ωB97X-D3(BJ) gives the gas-phase ligand-exchange reaction GaF3 + SnCl4 → GaClF2 + SnCl3F a reaction entropy ΔS_r (298 K, 1 bar) of 22.2 J/(mol K) and a zero-point energy correction to the reaction enthalpy of 0.0 kJ/mol.
ωB97X-D3(BJ) gives the protonolysis reaction SiHI(CH3)2(g) + HI(g) → SiHI2CH3(g) + CH4(g) a reaction entropy ΔS_r (298 K, 1 bar) of -7.3 J/(mol K) and a zero-point energy correction to the reaction enthalpy of 9.2 kJ/mol.